Crystal & Space group & Functional & Remark & Result \\
\hline
cubic ScZrFeIr & F$\bar{4}$3m & r2SCAN & - & permittivity at 633 nm (ε1) 5.3; permittivity at 633 nm (ε2) 21 \\
orthorhombic TaRhB$_2$ & Pnma & r2SCAN & - & resistivity times mean free path along worst axis 24.5 ×10⁻¹⁶ Ω m² \\
tetragonal SrTiN$_2$ & P4/nmm & GW (G0W0 from r²SCAN) & - & quasiparticle weight at valence top 0.75; quasiparticle weight at conduction bottom 0.75 \\
Li2C2 & Immm & r2SCAN & - & elastic constant (C44) 21.4 GPa; elastic constant (C55) 28.3 GPa; elastic constant (C66) 17.4 GPa \\
monoclinic Ba$_{12}$Pt$_5$P & C2/m & r²SCAN+rVV10 & - & states at Fermi level with spin-orbit coupling 0.65 per eV per atom \\
monoclinic CsReBr$_6$ & C2/c & r²SCAN+rVV10 & - & quadrupole coupling size (Re) 417 MHz; highest NQR line (Re) 118 MHz \\
tetragonal BiGaAlSe$_4$ & P4/nnc & r²SCAN+rVV10 & - & electron mass (in the ab plane) 1.4 m_e; electron mass (along c) 1.0 m_e \\
trigonal Rh$_4$IrPt$_7$ & P$\bar{3}$m1 & r2SCAN & - & volume 14.7 Å³ per atom \\
tetragonal FrRb$_3$H$_4$ & I4/mmm & r²SCAN+rVV10 & - & hole mass (in the ab plane) 0.72 m_e; hole mass (along c) 1.3 m_e \\
rhombohedral Ca$_2$Pt$_3$In & R$\bar{3}$m & r2SCAN & - & interband ε2 (3 eV) 8.1; interband ε2 (5 eV) 4.7 \\
tetragonal Mn$_2$PtGe & P4/mmm & r2SCAN & - & electrons per atom (filled shells, Ge 4p) 3.3; band centre from the Fermi level (filled shells, Ge 4p) -4.23 eV \\
triclinic Tl$_2$CrUCl$_8$ & P$\bar{1}$ & r²SCAN+U+rVV10 & - & site moments (Cr) 3.40 μB; site moments (U) 1.89 μB \\
YPd6Au5 & Cmmm & r2SCAN & - & wavelength (dip in reflectance) 500 nm; reflectance (dip in reflectance) 52 % \\
monoclinic K$_3$LiU$_2$Te$_6$ & C2/m & HSE06 & - & theoretical least direct gap 1.93 eV \\
cubic K$_6$CdBr$_8$ & Fm$\bar{3}$m & r²SCAN+rVV10 & - & volume 36.2 Å³ per atom \\
tetragonal YGa$_6$ & P4/nbm & r2SCAN & - & mean Bader charge (Y) 1.59 e; mean Bader charge (Ga) -0.27 e \\
tetragonal NpNTe & P4/nmm & HSE06 & - & theoretical band gap 0.00 eV \\
tetragonal YCoRh$_2$B & P4/mmm & r2SCAN & - & mean interband ε2 from 800 to 2500 nm 18 \\
monoclinic La$_3$Zn$_2$Ge$_4$ & C2/m & r2SCAN & - & electrons per atom (filled shells, La 5d) 2.2; band centre from the Fermi level (filled shells, La 5d) -2.51 eV; electrons per atom (filled shells, La 4f) 0.2; band centre from the Fermi level (filled shells, La 4f) -1.72 eV; electrons per atom (filled shells, Zn 3d) 9.9; band centre from the Fermi level (filled shells, Zn 3d) -7.73 eV \\
orthorhombic ThRuAl & Pnma & r2SCAN & - & resistivity times mean free path along worst axis 45.8 ×10⁻¹⁶ Ω m² \\
TaV2Se4S2 & P3m1 & r²SCAN+rVV10 & - & density 5.88 g/cm³ \\
hexagonal Ta$_3$GeB$_2$ & P6$_3$/mmc & r2SCAN & - & interband ε2 (3 eV) 14; interband ε2 (5 eV) 14 \\
tetragonal Zr$_5$ZnAl$_4$ & P4/mmm & r2SCAN & - & field gradient Vzz (Zn) -3.68 ×10²¹ V/m²; field gradient's asymmetry (Zn) 0.00; quadrupole coupling size (Zn) 10.9 MHz; highest NQR line (Zn) 3.26 MHz \\
triclinic VTeSe$_4$ & P$\bar{1}$ & r²SCAN+rVV10 & - & largest spin moment within a sphere 0.91 μB \\
tetragonal SrZn$_6$Ga$_2$ & P4/mmm & r2SCAN & - & quadrupole coupling size (Ga) 18.1 MHz; highest NQR line (Ga) 9.06 MHz \\
Ti2VMo5 & I4/mmm & r2SCAN & - & plasma frequency 7.39 eV; rms Fermi velocity 5.46 ×10⁵ m/s; resistivity times mean free path 5.60 ×10⁻¹⁶ Ω m²; lowest plasma frequency 7.33 eV; highest plasma frequency 7.51 eV; resistivity times mean free path along best axis 5.45 ×10⁻¹⁶ Ω m² \\
monoclinic Sr$_2$PdTiO$_6$ & P2$_1$/c & r2SCAN & - & energy above hull 4 meV/atom; cohesive energy 5.48 eV/atom; density 5.90 g/cm³ \\
C36H26N8 & P-1 & r²SCAN+rVV10 & - & mean Bader basin volume (C) 10.2 Å³; mean Bader basin volume (H) 6.6 Å³; mean Bader basin volume (N) 14.0 Å³ \\
Zr2CrPt9 & P4/mmm & r²SCAN with spin–orbit coupling & - & magnetic anisotropy constant -0.19 MJ/m³; magnetic anisotropy energy -0.23 meV per magnetic atom; spin magnetisation 0.21 T \\
monoclinic LiMoBr$_6$ & C2/m & HSE06 & - & theoretical least direct gap 1.18 eV \\
BaRhPtIn2 & P4/nmm & r2SCAN & metallic, and in good metals electrons carry most of the heat & bulk over shear modulus 3.97; longitudinal sound speed 3.46 km/s; transverse sound speed 1.50 km/s; mean sound speed 1.70 km/s; Debye temperature 175 K; minimum lattice thermal conductivity 0.43 W/(m K) \\
trigonal CsHgRhCl$_6$ & P312 & r²SCAN+rVV10 & - & field gradient Vzz (Cs) -7.65 ×10²¹ V/m²; field gradient's asymmetry (Cs) 0.00; quadrupole coupling size (Cs) 0.634 MHz; highest NQR line (Cs) 0.136 MHz; field gradient Vzz (Rh) 0.46 ×10²¹ V/m²; field gradient's asymmetry (Rh) 0.00 \\